Calculated properties

trivanadium tetrasulfide [C2/m, monoclinic], neutral vacancy on the sulfur sublattice (v_S), site 4i at 0.12 0 0.45, S-rich by DFT-r2SCAN → unrelaxed formation energy 3.87 eV, change of net moment 1.9 μB
Ca2 N1 O3 P1 [Pnma, orthorhombic], N–O exchange defect, charge: 0 by DFT-r2SCAN → energy to exchange two nearby atoms 0.20 eV
Bi1.25Cr0.75Te3 [R-3m, rhombohedral], randomly mixed alloy by r2SCAN+rVV10 → mixing energy 17.3 meV/atom, interaction parameter 0.184 eV per shared site, net spin moment 0.45 μB/atom, density 7.15 g/cm³, volume above Vegard's law 1.9 %
diamond cubic elemental silicon [Fd-3m, cubic], gold on a lattice site adjacent to sulfur on a lattice site (Au_Si–S_Si) by DFT-HSE06 → binding energy (positive if they attract) (Fermi level at the valence band's top) 1.08 eV, binding energy (positive if they attract) (Fermi level at mid-gap) 1.85 eV, binding energy (positive if they attract) (Fermi level at the conduction band's bottom) 1.89 eV, binding energy (positive if they attract) (between neutral defects) 2.18 eV
sapphire (aluminum(III) oxide), substitutional chlorine impurity at the oxygen site adjacent to a substitutional silicon impurity at the aluminum site (Cl_O–Si_Al) by DFT-HSE06 (remark: Cl_O–Si_Al(-2) has rearranged away from the named sites; the host may rearrange around Cl_O–Si_Al(-2)) → net spin moment (charge -2) 0 μB
(01-12) Ba3 O9 Sc4 surface [R-3m, rhombohedral], outermost layer half a layer of BaO, subsurface O, from the bulk band edges by DFT-HSE06 → ionization potential 5.01 eV
monoclinic hafnium(IV) oxide, substitutional indium impurity at the hafnium site adjacent to a substitutional lanthanum impurity at the hafnium site (In_Hf–La_Hf) by DFT-r2SCAN (remark: the host may rearrange around In_Hf–La_Hf(0)) → metastable transition level above valence band (0/-1) 0.37 eV
(101) melilite-type Dy2Be2GeO7 surface, outermost layer BeO (out of BeO2), subsurface O (out of BeO2) and DyO, from the bulk band edges by DFT-r2SCAN (remark: 4f levels left out) → ionization potential 7.49 eV
Bi1 Sn1 Sr1 [Cmcm, orthorhombic] by r2SCAN+rVV10 → layer spacing in the crystal 9.56 Å, shortest contact between layers 3.60 Å
(110) Ga1 Mo1 O4 surface [I4_1md, tetragonal], outermost layer 2 O, subsurface GaMo, from the bulk band edges by r2SCAN+U → electron affinity 4.83 eV
ordered Ga0.25Al0.75N [Cm, monoclinic], substitutional magnesium impurity at the aluminum site (Mg_Al), site 2a at 0.75 0 0.08 by r2SCAN with HSE06 band edges (remark: further charges may be stable) → transition level above valence band (0/-1) 0.86 eV, transition level below conduction band (0/-1) 4.03 eV
Lu2 O6 W1 [P2_12_12_1, orthorhombic] by r2SCAN with HSE06 band edges (remark: only lower bounds) → n type limit below conduction band 0.48 eV